NaErO2 (No. 166) by HSE06 (remark: 4f levels left out) => calculated smallest direct gap 6.05 eV
NaPF6 (R-3) by HSE06 => ΔHf -2.89 eV atom⁻¹
Rb2CoI4 (P21/m) by r²SCAN => current spin polarization along the optimal direction 0.0 %, largest altermagnetic splitting between spin-up and spin-down bands 0.00 eV, average altermagnetic (AM) splitting of opposite-spin bands 0.000 eV
L21 Fe2TiSb by PBE => V/N 13.9 Å³ per atom
Li2NbF6 (No. 162) by r²SCAN => density ρ 3.79 g cm⁻³, formation energy with respect to competing phases 2 meV per atom, E_coh 4.91 eV atom⁻¹
NdZn3As3 (No. 194) by r²SCAN => V/N 22.0 Å³ per atom
La2NbSiN5 (No. 46) by G0W0 with the Wannier-Mott model (from r²SCAN) => lowest direct exciton energy (G0W0+BSE) 1.93 eV
CaMnF5 (No. 15) by r²SCAN+U+rVV10 => density ρ 3.15 g cm⁻³, formation energy with respect to competing phases 9 meV per atom
Pd2ZnAl2 (No. 164) by r²SCAN => V/N 15.9 Å³ per atom
Ta4PdSi (No. 124) by r²SCAN => density ρ 14.28 g cm⁻³, formation energy with respect to competing phases 111 meV per atom, E_coh 7.10 eV atom⁻¹, density of states at the Fermi energy 0.96 per eV per atom
PbMg2I6 (No. 162) by r²SCAN+rVV10 => net spin moment 0.00 Bohr magnetons per atom
defect pyrochlore CsW2O6 by PBEsol => density ρ 7.20 g cm⁻³, density of states at the Fermi energy 0.68 per eV per atom
FeTcF7 (No. 2), transition: Néel by PBE force theorem => Curie–Weiss temperature from the magnetic force theorem -708 K, force-theorem magnon bandwidth 128 meV, spin-wave velocity (magnetic force theorem) 42.8 km s⁻¹
Li4Ge (No. 62) by r²SCAN => density ρ 2.06 g cm⁻³, formation energy with respect to competing phases 24 meV per atom, E_coh 2.35 eV atom⁻¹, density of states at the Fermi energy 0.24 per eV per atom
Mn5O8 (Imm2) by r²SCAN+U => ΔHf -1.91 eV atom⁻¹
KBa3MgSb3 (Pm) by HSE06 => V/N 40.7 Å³ per atom